At the r²SCAN0 level, the Li_In[0] defect in trigonal LiInTe₂ (P3m1) (36 atoms/cell) (remark: doubtful) shows a net spin magnetisation per cell of 2 μ_B and a largest single-site spin moment (m_max) of 0.470 μ_B. At the DFT (LDA) level, a (010) slab of monoclinic CaCd₂C₃N₆ (C2/m) (16.0 Å thin film) shows a conduction band minimum below the vacuum level of 3.05 eV. According to DFT-PBEsol, the V_C[0] defect (site 2 of 4) in triclinic ordered Sn₀.₂₅Si₁.₂₅Ge₀.₅C (P1) (24-atom host supercell, chemical potentials taken from the elemental phases) has a defect formation energy of 1.51 eV. At the DFT-PBE level, orthorhombic NiCu₃ (Pmmm) shows a mean Fermi velocity ⟨vF⟩ of 4.892 10⁵ m/s. According to PBE+D3(BJ), a (100) slab of orthorhombic Li₂AgSb (Cmcm) (12.1 Å thin film) has a calculated energy gap of 0.41 eV. At the DFT (r2SCAN) level, the Au_Mg defect in zinc-blende MgSe (F4̄3m) (1 in every 27 substituted) shows a net spin magnetisation per cell of 1 μ_B and a largest single-site spin moment (m_max) of 0.261 μ_B. According to rev-vdW-DF2, orthorhombic ordered TiSi₀.₅Ge₀.₅ (Pmma) has a density of states within about 0.4 eV of the Fermi energy of 0.619 states/eV per atom. At the r²SCAN+D3(BJ) level, monoclinic Ag₃SnP₇ (P2₁/m) shows a calculated energy gap of 0.67 eV.